Computed values

gas-phase dissociative electron attachment e⁻ + PH(NEtMe)2 → PH(NEtMe) + NEtMe⁻
functional: PBE0-D3(BJ)//ωB97X-D3(BJ)
remark: not checked against measurements
thermochemical reaction threshold ΔE(0 K): 2.20 eV

gas-phase ion-pair formation e⁻ + Ga(OH)(Me-amd)2 → Ga(Me-amd)2⁺ + OH⁻ + e⁻, Me-amd: N,N'-dimethylacetamidinato
functional: PBE0-D3(BJ)//ωB97X-D3(BJ)
remark: not checked against measurements
thermochemical reaction threshold ΔE(0 K): 7.02 eV